Simulation summary

- tetragonal CuIn2AsTe2 (I-4m2), (100)-oriented surface, 8.7 Å film: PET-OMat-S (machine-learned potential) surface energy per unit area 0.36 J/m2
- tetragonal Ga3Al2N2P3 (I-4m2), (100)-oriented surface, 5.4 Å film: HSE12s (remark: doubtful: it includes the strain energy of another functional's geometry) surface energy per unit area 1.03 J/m2